DFT results

Formula  Space group  Case  Theory  Result
cubic Co2GaGe  #225  +1.5% biaxial strain in the (001) plane  MACE-MPA-0 (machine-learned potential)  strain energy Es 2.680 meV atom⁻¹; direction-averaged in-plane stress σip (positive for tension) 2.474 GPa
cubic cadmium(II) selenide  #216  +1% uniaxial strain along [110]  MACE-MPA-0+D3(BJ) (machine-learned potential)  strain energy Es 0.272 meV atom⁻¹; uniaxial stress (tension positive) 0.299 GPa
orthorhombic SiSn  #44  -4.5% uniaxial strain along [001]  GGA-PBEsol  strain energy Es 12.02 meV atom⁻¹; uniaxial stress (tension positive) -2.825 GPa
SiO2  P6322  +0.8% uniaxial strain along [0001]  non-SCC DFTB (tight binding)  strain energy Es 0.656 meV atom⁻¹; uniaxial stress (tension positive) 1.805 GPa
tetragonal Lu2PdAg  #123  +0.5% uniaxial strain along [110]  r²SCAN  strain energy Es 0.159 meV atom⁻¹; uniaxial stress (tension positive) 0.516 GPa
CdI2-type stannic selenide  -  -1% uniaxial strain along [0001]  rev-vdW-DF2  strain energy Es 0.236 meV atom⁻¹; uniaxial stress (tension positive) -0.245 GPa
monoclinic dibismuth tetroxide  #15  +3% uniaxial strain along [001]  GGA-PBEsol  strain energy Es 3.186 meV atom⁻¹; uniaxial stress (tension positive) 1.954 GPa
orthorhombic LaMoN3  #26  +0.8% uniaxial strain along [010]  GGA-PBEsol  strain energy Es 0.560 meV atom⁻¹; uniaxial stress (tension positive) 1.730 GPa
chalcopyrite cadmium germanium diarsenide  #122  +3.6% shear strain between [001] and [110]  PET-OMAD-S (machine-learned potential)  strain energy Es 3.479 meV atom⁻¹; stress in shear 1.237 GPa
sphalerite (zinc monosulfide)  -  +0.8% biaxial strain in the (110) plane  Stillinger-Weber (force field)  strain energy Es 0.756 meV atom⁻¹; direction-averaged in-plane stress σip (positive for tension) 0.775 GPa
monoclinic Zr2SSe2Te  #6  +0.8% uniaxial strain along [001]  HSE06+D3(BJ)  strain energy Es 0.506 meV atom⁻¹; uniaxial stress (tension positive) 0.860 GPa
tetragonal Al2AsSb  #122  -1.2% biaxial strain in the (001) plane  GGA-PBEsol  strain energy Es 2.239 meV atom⁻¹; direction-averaged in-plane stress σip (positive for tension) -1.141 GPa
B1 cadmium monoxide  -  +1.2% biaxial strain in the (001) plane  HSE  strain energy Es 2.193 meV atom⁻¹; direction-averaged in-plane stress σip (positive for tension) 2.174 GPa
hexagonal In3AlO6  #187  +0.8% uniaxial strain along [11-20]  MACE-MPA-0 (machine-learned potential)  strain energy Es 0.349 meV atom⁻¹; uniaxial stress (tension positive) 1.099 GPa
NaBC  P63/mmc  -3% biaxial strain in the (0001) plane  GGA-PBEsol  strain energy Es 33.01 meV atom⁻¹; direction-averaged in-plane stress σip (positive for tension) -19.74 GPa
rock-salt magnesium monoxide  -  +1% uniaxial strain along [111]  r²SCAN  strain energy Es 0.950 meV atom⁻¹; uniaxial stress (tension positive) 3.641 GPa
1T-hafnium(IV) selenide  #164  +1.5% biaxial strain in the (0001) plane  DFT-LDA  strain energy Es 3.895 meV atom⁻¹; direction-averaged in-plane stress σip (positive for tension) 2.100 GPa
beta-hafnium molybdate  -  -1% biaxial strain in the (001) plane  r²SCAN  strain energy Es 1.729 meV atom⁻¹; direction-averaged in-plane stress σip (positive for tension) -2.189 GPa
orthorhombic CsMgAgS2  #67  -1.5% biaxial strain in the (010) plane  GGA-PBEsol  strain energy Es 1.889 meV atom⁻¹; direction-averaged in-plane stress σip (positive for tension) -0.783 GPa
scheelite-type calcium molybdenum oxide  -  +2% uniaxial strain along [001], other dimensions held  GGA-PBEsol  strain energy Es 1.910 meV atom⁻¹; uniaxial stress (tension positive) 2.333 GPa
zinc-blende indium monophosphide  -  +1.8% shear strain between [001] and [110]  GFN1-xTB (tight binding)  strain energy Es 0.900 meV atom⁻¹; stress in shear 0.606 GPa
orthorhombic In2BiSbS6  #31  +1.5% biaxial strain in the (100) plane, other dimensions held  GGA-PBEsol  strain energy Es 2.348 meV atom⁻¹; direction-averaged in-plane stress σip (positive for tension) 1.008 GPa
monoclinic AuPS2  #6  +2% biaxial strain in the (100) plane  r²SCAN+D4  strain energy Es 6.647 meV atom⁻¹; direction-averaged in-plane stress σip (positive for tension) 2.341 GPa
InGa3P3Sb  P3m1  -0.8% biaxial strain in the (11-20) plane  optPBE-vdW  strain energy Es 1.243 meV atom⁻¹; direction-averaged in-plane stress σip (positive for tension) -0.984 GPa